Task: estimate the r2SCAN result for H$_{2}$O ice X.
Answer: net magnetization 0.00 μB/atom

Q: What does r2SCAN give for VO(BO3) (space group P3)?
A: The net magnetization is 0.00 μB/atom.

Task: estimate the r2SCAN+D4 result for AlOI (space group Pca21).
Answer: ΔE$_{f}$ -2.12 eV per atom

Task: estimate the r2SCAN result for Ni$_{2}$ZrAl (space group No. 194) (spin polarisation off).
Answer: calculated E$_{gap}$ 0.00 eV
Experimentally, Ni2ZrAl (Heusler, Fm-3m) has a band gap of 0 eV (a metal, no gap).

Task: estimate the r2SCAN+rVV10 result for Na$_{2}$CaCl$_{4}$ (space group No. 55).
Answer: density 2.24 g cm⁻³, formation energy ΔE$_{cp}$ relative to the most competing phases 16 meV per atom and energy of cohesion 3.80 eV per atom

Q: What does r2SCAN give for Mg2Pt2GeSi (space group P21/m)?
A: The net magnetization is 0.00 μB/atom.

Q: What does r2SCAN give for KTbS$_{2}$ (space group No. 166)?
A: The Wulff-shape surface energy Σγ_hkl A$_{hkl}$/ΣA_hkl is 0.46 J m-2, the proportion of the equilibrium particle surface occupied by the dominant facet type is 87 %, the flatness of the Wulff polyhedron is 1.01, the equilibrium crystal shape (ECS) elongation is 1, the sphericity of the Wulff shape is 0.83 and the energy of formation for a particle 5 nanometres in size is -2.081 eV per atom.

Q: What does r2SCAN give for GaSb:Cd (N_Cd = 10^18.82 cm⁻³, T$_{growth}$ = 550 °C, anion share = 0.45) (remark: an upper limit)?
A: The log10 of the compensating charge density in cm⁻³ is 12.